Q: What does PBE0-D3(BJ)//ωB97X-D3(BJ) give for the dipolar dissociation (DD) channel e⁻ + Al(NH2)2 → [NH2]⁻ + [Al(NH2)]⁺ + e⁻ (gas phase) (remark: not checked against measurements)?
A: The thermochemical threshold Eth(0 K) is 10.47 eV.